crystal  space group  system  functional  result
TiFe₅  #216  -  r2SCAN meta-GGA  largest atomic moment 3.17 μB; magnetisation 1.77 T; size of the spin polarisation at Fermi level 44 %; lead of parallel spins over the best other order 242 meV per magnetic atom
Tb₃ThN₄  #65  (2 0 1) slab  r2SCAN meta-GGA  surface energy 1.08 J/m²
Nd₅AsS₄  #139  -  r2SCAN meta-GGA  bulk modulus 88 GPa
SrY₂Te₄  #10  -  HSE06 hybrid DFT  computed band gap 1.33 eV